uncovered (0001) face of cobalt, surface Co atom (bonded to H and 9 Co; level with the adsorbate-free surface's top heavy atom; one of 2 alike) beside reacted MeSH (split into CH3S (on Co) and H (on Co)), surface coverage 1.19 nm⁻² by r2SCAN ΔSCF on r2SCAN+rVV10 geometries (remark: its lab check passed, but had no case like this; other products may be lower; about the mean of a spin-split line) => ΔE$_{B}$(Co 2p3/2) relative to the substrate line -0.03 eV, Co 2p3/2 XPS shift due to initial-state effects, measured from the substrate's own peak -0.05 eV, core-hole screening contribution to the Co 2p3/2 BE shift relative to the substrate signal 0.02 eV